{"formula": "Li3Fr2I5", "sg": "C2/m", "xc": "r²SCAN", "hole eff. mass (directional harmonic avg.) [m0]": 0.989}
{"formula": "AlInO3", "sg": "R32", "xc": "GGA-PBEsol", "remark": "doubtful", "hole eff. mass (directional harmonic avg.) [m0]": 1.718}
{"formula": "SnAgBr3", "sg": "P1", "xc": "TASK", "hole eff. mass (directional harmonic avg.) [m0]": 0.953}
{"formula": "Zn3In3As2PTe3", "sg": "Cm", "xc": "GGA-PBEsol", "hole eff. mass (directional harmonic avg.) [m0]": 0.385, "polycrystalline shear modulus in the Voigt-Reuss-Hill approximation [GPa]": 25.34, "Young's modulus E in the Hill approximation [GPa]": 65.73, "highest zone-center phonon frequency of the computed cell [cm^-1]": 316.2, "enthalpy of mixing ΔH_mix from the R3m end members ZnInAsTe and ZnInPTe [meV atom⁻¹]": -0.034, "Poisson's ratio from the Hill-averaged bulk and shear moduli": 0.297}
{"formula": "SnCaTe2", "sg": "R-3m", "xc": "DFT-LDA", "hole eff. mass (directional harmonic avg.) [m0]": 0.169}
{"formula": "Li2TeI3Br3", "sg": "Cm", "xc": "rVV10", "hole eff. mass (directional harmonic avg.) [m0]": 0.888, "polycrystalline shear modulus in the Voigt-Reuss-Hill approximation [GPa]": 7.20, "Young's modulus E in the Hill approximation [GPa]": 18.66, "highest zone-center phonon frequency of the computed cell [cm^-1]": 257.1, "enthalpy of mixing ΔH_mix from the P-31m end members Li2TeI6 and Li2TeBr6 [meV atom⁻¹]": 7.349, "Poisson's ratio from the Hill-averaged bulk and shear moduli": 0.296}
{"formula": "BiCa2I", "sg": "R-3m", "xc": "r²SCAN", "hole eff. mass (directional harmonic avg.) [m0]": 0.431, "polycrystalline shear modulus in the Voigt-Reuss-Hill approximation [GPa]": 14.82, "Young's modulus E in the Hill approximation [GPa]": 37.33, "stiffness matrix element C11 [GPa]": 51.47, "stiffness matrix element C12 [GPa]": 17.57}
{"formula": "TiLiNO", "sg": "Pmmn", "xc": "BLYP", "remark": "doubtful", "hole eff. mass (directional harmonic avg.) [m0]": 0.375}